DFT results

A Zn atom (bonded to 4 O; 3.94 Å from the defect) at an O vacancy holding one H (charge -1; as H on metal; the missing O was bonded to 2 In and 1 Ga; nearest metals Ga at 1.7 Å, In at 2.6 Å, Ga at 3.2 Å, Zn at 3.3 Å and In at 3.5 Å) in amorphous InGaZnO4 of low density (4.75 g/cm³) was studied in HSE06 on r²SCAN geometries (remark: such values missed their lab check; a learned potential made the glass; it may ionize in a larger cell; metals trap two of the electrons, and in HSE06 such forms are almost never as stable as charge +1), where its QCC C_Q for Zn-67 equals 29.7 MHz.